Computed values

Crystal; Case; Functional; Intrinsic atomic orbital charge on the central Zn [e]; Intrinsic atomic orbital charge on the leaving O [e]
third transition state in the aqueous cleavage of the Zn-O bond of Zn(OH)(H2O)2-OGa(OH)2(H2O) (a cluster model of an oxide of In, Ga, Zn or Sn, such as IGZO or ITO) by oxalic acid; "3 further explicit waters, etchant at 1 mol/L, a path on which the metal first binds the new group; at this point: Zn-O breaks"; ωB97M-V/SMD//B3LYP-D4; 1.57; -0.91